At the r2SCAN level, neutral V_Al (site 5 of 5) in ordered AlAs₀.₈Sb₀.₂ (Cm, #8) (50-atom cell) shows an average outward displacement of the defect's nearest neighbors of -0.187 Å and a greatest distance moved by any host atom of 0.441 Å.

According to r2SCAN, neutral V_Pt in InZnPt₂Sr (I4̄m2, #119) (25-atom cell) has an average outward displacement of the defect's nearest neighbors of -0.002 Å and a greatest distance moved by any host atom of 0.224 Å.

At the r2SCAN level, a neutral Zr vacancy (next to 6 N) in Zr4NbCN4 (R-3m) (30-atom cell) shows an average outward displacement of the defect's nearest neighbors of 0.113 Å and a greatest distance moved by any host atom of 0.228 Å.

According to r2SCAN, neutral V_In (site 6 of 6) in In₆P₃As₂Sb (P1, #1) (36-atom cell) has an average outward displacement of the defect's nearest neighbors of -0.651 Å and a greatest distance moved by any host atom of 2.312 Å.

According to r2SCAN, neutral Au_La (next to 7 Pt) in AuPt₃La₄ (Pmm2, #25) (32-atom cell) has an average outward displacement of the defect's nearest neighbors of 0.076 Å and a greatest distance moved by any host atom of 0.350 Å.

According to r2SCAN, neutral P_As (site 1 of 3) in Al₅In₂P₄As₃ (R3m, #160) (42-atom cell) has an average outward displacement of the defect's nearest neighbors of -0.060 Å and a greatest distance moved by any host atom of 0.072 Å.

According to r2SCAN, a neutral Ga-on-Ru antisite (6-fold site) in Y3Ru3Ga8 (C2/m) (28-atom cell) has an average outward displacement of the defect's nearest neighbors of 0.063 Å and a greatest distance moved by any host atom of 0.190 Å.

According to r2SCAN, neutral V_Pt in In₂PtLi (Fm3̄m, #225) (32-atom cell) has an average outward displacement of the defect's nearest neighbors of -0.083 Å and a greatest distance moved by any host atom of 0.083 Å.

According to r2SCAN, neutral Y_Ba in HfYBa₂O₆ (Fm3̄m, #225) (40-atom cell) has an average outward displacement of the defect's nearest neighbors of -0.175 Å and a greatest distance moved by any host atom of 0.175 Å.

At the r2SCAN level, neutral Ru_La (3-fold site) in RuLa₂Ca (C2/m, #12) (24-atom cell) shows an average outward displacement of the defect's nearest neighbors of 0.276 Å and a greatest distance moved by any host atom of 0.516 Å.

According to r2SCAN, a neutral Ga-on-Ni antisite (site 2 of 3) in La2Ni4InGa3 (P-4m2) (30-atom cell) has an average outward displacement of the defect's nearest neighbors of 0.085 Å and a greatest distance moved by any host atom of 0.134 Å.

At the r2SCAN level, a neutral Cu-on-Ni antisite in ScNi4Cu (F-43m) (24-atom cell) shows an average outward displacement of the defect's nearest neighbors of 0.017 Å and a greatest distance moved by any host atom of 0.024 Å.